Calculated properties

Q: What does hybrid DFT (HSE06) give for the Si_{In}–Mg_{In} complex in bixbyite In2O3 (Ia-3) (charge +1, spin 1/2, on the In site with 6 O at a mean 2.18 Å and the In site with 6 O at a mean 2.19 Å, about C1 symmetry) (remark: a lower, rearranged state exists)?
A: The net spin magnetization summed over all In sites is -0.02 electrons, the net spin magnetization summed over all Mg sites is 0.00 electrons, the net spin magnetization summed over all O sites is 1.03 electrons and the net spin magnetization summed over all Si sites is -0.01 electrons.

Task: estimate the r2SCAN-D4//ωB97X-D3(BJ) result for the gas-phase dissociative electron attachment e⁻ + Sc(NH2)(OiPr)2 → Sc(NH2)(OiPr) + OiPr⁻ (remark: not checked against measurements).
Answer: thermochemical threshold E_th(0 K) 3.23 eV

Q: What does rev-vdW-DF2 give for an ordered monolayer of the alcohol C18H38O (R-OH → RO* + H*, R = octadecyl, H* on a surface anion) on bare rutile TiO2(110) (2.61 molecules per nm², 1 per cell) (remark: this kind of calculation missed its lab check; sensitive to the slab's thickness; such changes were mostly too negative)?
A: The ΔWF upon coating (vacuum-level offset, band bending not included) is -1.30 eV.

Task: estimate the DFT (r2SCAN) result for interfacial diffusion of Cl at the Rh(111)/β-Si3N4(0001) coincidence interface (matched at 25:3 surface cells, rotated by 30°, Si3N4 strained by 2% and 2%) (remark: this method missed its lab check; an idealized interface).
Answer: segregation energy, E_seg, with respect to the most stable bulk site in Rh (negative for attraction) -2.44 eV

Task: estimate the PBE0-D3(BJ)/SMD//B3LYP-D4 with no outer waters result for the aqueous conversion of [Sn(C6H4O7)(H2O)]²⁻ (distorted seesaw, singlet, ligand bound by 1 alcohol O and 2 carboxyl O) to [Sn(C6H5O7)(OH)]²⁻ (seesaw, singlet, ligand bound by 1 alcohol OH and 2 carboxyl O, protonated at coordinated alcohol O) (balanced by liquid water; ligand, in any protonation state: citrate) (remark: not checked against measurements).
Answer: standard free energy change ΔG° at 25 °C 20.7 kJ/mol

Task: estimate the hybrid DFT (HSE06) result for Cl_O in a-InGaZnO4 (cooling rate 3 K/ps) (remark: a learned potential made the glass; not checked against measurements; a lower hop is often missed; one hop doesn't show how mobile it is; the sites that gave a value needn't be typical).
Answer: σ over sites of the minimum single-hop migration barrier, Cl at q = +1 0.83 eV

Task: estimate the HSE06 on r2SCAN geometries result for a Ga atom (bonded to 5 O; 3.19 Å from the defect) at an O vacancy holding one H (charge -1; as H on metal; the missing O was bonded to 1 In, 1 Ga and 1 Zn; nearest metals Zn at 2.2 Å, Ga at 2.2 Å, In at 2.5 Å, Ga at 2.8 Å and Zn at 3.1 Å) in amorphous In-Ga-Zn oxide (In:Ga:Zn = 1:4:1) (remark: such values missed their lab check; a learned potential made the glass; it may ionize in a larger cell; metals trap two of the electrons, and in HSE06 such forms are almost never as stable as charge +1).
Answer: gallium-71 quadrupolar coupling C_Q 24.1 MHz

Task: estimate the LAK on r2SCAN geometries result for Nb_Ga-substituted α-Ga2O3 (R-3c) at an Nb fraction of 1.56% on the Ga site, 6.5×10²⁰ cm⁻³ (periodic array of neutral dopants, at the undoped r2SCAN lattice, no spin-orbit coupling) (remark: the same calculation in HSE06 missed its lab check; dopant states pin the Fermi level, so the carrier count is an estimate).
Answer: calculated doping-induced band gap change between the host-like band edges 0.070 eV